Simulation summary

When a shorted thin-film capacitor of wurtzite-structured Al0.67Sc0.33N(0001) with Ti-terminated TiN(111) as top and bottom electrodes (8 cation planes thick, ordered alloy with zigzag chains of the rarer cation, rock-salt TiN strained to fit the film, abrupt single-domain model, with 1/3 N removed and 1/3 O added for each outermost cation at its top interface, polarized toward the top interface, at the interface that the polarization points toward) is calculated with r2SCAN+rVV10 (remark: not checked against measurements; the electrode is strained by up to 5.6%), the density of atomic contacts across the interface between film-side Sc and electrode-side Ti is 21.7 per nm², the length of the shortest contact between scandium in the film and titanium in the electrode is 2.78 Å, the mean separation of film Sc and electrode Ti atoms in contact across the interface is 3.68 Å, the density of atomic contacts across the interface between film-side Al and electrode-side Ti is 21.7 per nm², the length of the shortest contact between aluminum in the film and titanium in the electrode is 2.94 Å and the mean separation of film Al and electrode Ti atoms in contact across the interface is 2.99 Å.